DFT results

β-Ga2O3 [C2/m], Ge on Ga's site next to Zn on Ga's site, charge +1, spin 1/2, on the Ga site with 4 O at a mean 1.84 Å and the Ga site with 4 O at a mean 1.84 Å, about C1 symmetry, nucleus: Ga with 6 O at 1.93 to 2.07 Å, 2.03 Å from the atom with the most spin by PBEsol on HSE06 geometries (remark: the isotropic part lacks core polarization) -> isotropic ⁶⁹Ga hyperfine coupling a -42.1 MHz, axial ⁶⁹Ga hyperfine coupling b (A∥ = a + 2b) -0.24 MHz
gallium nitride (GaN), N vacancy adjacent to Mn substituting for Ga, charge +1, spin 2, about Cs symmetry, nucleus: Ga with 4 N at 1.94 to 1.98 Å, 3.19 Å from the atom with the most spin, mean of 2 alike by HSE06 hybrid DFT (remark: the isotropic part lacks core polarization) -> isotropic ⁶⁹Ga hyperfine coupling a 16.9 MHz, axial ⁶⁹Ga hyperfine coupling b (A∥ = a + 2b) 1.19 MHz